Calculations on aqueous HF-assisted peracetic acid oxidation of the Si-Si bond of Si(SiH3)3-SiH3, a cluster model for silicon (3 extra explicit H2O, preassociated etchant at 1 mol/L, multistep oxidation) with ωB97M-V/C-PCM//B3LYP-D4 (remark: this method missed its lab check) yield a free energy of the pre-reaction complex with respect to the isolated reactants at 25 °C of 32.5 kJ mol⁻¹, a G_rel of the Si–O bond-forming, H-transfer transition state TS1 (25 °C, zero at separated reactants) of 127.7 kJ mol⁻¹, a free energy of the intermediate before bond cleavage with respect to the isolated reactants at 25 °C of 106.1 kJ mol⁻¹, a second transition-state free energy at 25 °C for silicon–oxygen bond formation with hydrogen transfer and cleavage of the Si–Si and O–O bonds, referenced to infinitely separated reactants of 120.5 kJ mol⁻¹ and a free energy of the product complex with respect to the isolated reactants at 25 °C of -442.2 kJ mol⁻¹.